Simulation summary

[r²SCAN] amorphous InGaZnO4 (cooled at 3 K/ps), O atom (bonded to 1 In, 1 Ga and 2 Zn; 2.78 Å from the defect) at an O vacancy (charge +2; the missing O was bonded to 2 Ga and 1 Zn; nearest metals Ga at 1.9 Å, Ga at 2.0 Å, Zn at 2.7 Å, Zn at 2.8 Å and Zn at 3.2 Å) (remark: such values missed their lab check; a learned potential made the glass; the sign means little, as η is near 1): quadrupole coupling C_Q of ¹⁷O = -2.73 MHz, field-gradient asymmetry η = 0.90